Simulation summary

Compound; Case; Theory; Remark; Eb (positive if bound) vs. interstitial F 5.7 Å into amorphous HfO2, EF at the valence band maximum of amorphous In3GaZn2O8 [eV]
O vacancy with added F near the amorphous HfO2/amorphous In3GaZn2O8 interface; depth in a-HfO2 = 0.0 Å, relative to interface 2; DFT (r2SCAN); "one site in one model; includes a wider rearrangement of the stack; a lower structure may be missing; not checked against measurements"; 1.29